First-principles data

With LDA+U, we obtain for CaCdO7V2 in C2 (remark: doubtful: it includes the strain energy of another functional's geometry) an energy of mixing from Ca2V2O7 and Cd2V2O7 in the C2/m structure of 2.187 meV/atom.